Simulation summary

With PBE, we obtain for Cs6Pd2Pt (P-6, no. 174) a cell volume per atom of 44.6 Å³/atom.